Computed values

## aluminum nitride, Si_Al–V_N center, charge -1, spin 1/2, about Cs symmetry, nucleus: Al with 4 N at 1.89 to 1.91 Å, 3.33 Å from the atom with the most spin, mean of 2 alike
hybrid DFT (HSE06) results
remark: the isotropic part lacks core polarization
smallest-magnitude principal value of the ²⁷Al hyperfine tensor: 16.5 MHz
intermediate-magnitude principal value of the ²⁷Al hyperfine tensor: 16.7 MHz
principal ²⁷Al hyperfine coupling of largest magnitude: 19.9 MHz